First-principles data

amorphous Al2O3–Mo3Hf interface
functional: r²SCAN
remark: a learned potential made the glass; this method failed a lab check: effective work function on HfO₂
effective work function of the metal on the dielectric: 3.912 eV

P42/mnm RuO2(110) on P-3m1 ZrSe2(0001)
functional: r²SCAN+rVV10
remark: this method failed a lab check: work of separation
work of separation W_sep: 0.36 J/m^2

4H-SiC/amorphous In0.7Hf0.3O1.65 interface
functional: r²SCAN with hybrid band edges
remark: a learned potential made the glass; this method failed a lab check: barrier for electrons
conduction-band offset ΔE_c (In0.7Hf0.3O1.65 minus 4H-SiC): -1.712 eV

F interstitial at the NiSi0.5Ge0.5(010)/Si0.5Ge0.5(001) interface, 0.81×10¹⁴ atoms/cm²
functional: r²SCAN
remark: another sort of site lies lower; a nearly equal site gives another shift; the Fermi level reaches a band edge; an idealized interface; this method failed its lab check
electron barrier change due to interface doping, Φ_Bn(doped) − Φ_Bn(clean): 0.02 eV

TiO2(101) (I4_1/amd)/RuO2(100) interface
functional: r²SCAN+rVV10
remark: an idealized interface; this method failed its lab check
inverse interface capacitance 1/C_i (ions frozen): 1.4 m²/F
clamped-ion EOT penalty: 0.5 angstrom

amorphous Al2O3–crystalline Hf3MoN4 interface, interfacial oxygen 7 nm⁻²
functional: r²SCAN with HSE06 band edges
remark: a learned potential made the glass; doubtful
φ_Bp: 2.804 eV

Y(0001) on B-ended ScB2(0001) (aluminium diboride structure)
functional: r²SCAN+rVV10
work of separation W_sep: 5.23 J/m^2
W_adh (upper limit 2 × metal surface energy): 2.42 J/m^2
contact angle: 0 °
interface distance d_int: 1.86 angstrom

Sm/β-Ga2O3(100) stack
functional: r²SCAN
interface energy E_int: -9.26 J/m^2

rhombohedral CuAlO2(11-20) covered by TiAl3(112)
functional: r²SCAN+rVV10 with HSE06 band edges
remark: this method failed a lab check: a barrier's change between two metals on one substrate
φ_Bn: 1.61 eV
φ_Bp: 1.89 eV

LiNbO2(0001)/Ta2O5(100) heterojunction
functional: r²SCAN+rVV10 with HSE06 band edges
ΔE_v (LiNbO2 relative to Ta2O5): 4.87 eV
ΔE_c (LiNbO2 relative to Ta2O5): 2.54 eV

Ru(10-11)–ML antimonene interface
functional: r²SCAN+rVV10
remark: the sheet didn't stay whole
ideal work of separation (unrelaxed): 3.453 J/m^2
vertical distance between the monolayer and the surface: 1.957 angstrom
contact work function: 5.088 eV
change in vacuum level upon adsorption of the 2D material: -0.773 eV

BaNiO3(11-20) covered by RuAl(100)
functional: r²SCAN+rVV10 with HSE06 band edges
remark: this method failed a lab check: a barrier's change between two metals on one substrate
φ_Bn: 0.38 eV
φ_Bp: 2.82 eV